Simulation summary

[r2SCAN+rVV10] β-silicon nitride-type Si3N4(10−10) covered by TiN(001) (remark: this method failed its lab check): work of separation (WoS) = 1.89 J m-2, adhesion energy Wad (capped at twice the metal's surface energy) = 1.89 J m-2, Young contact angle θY = 86 deg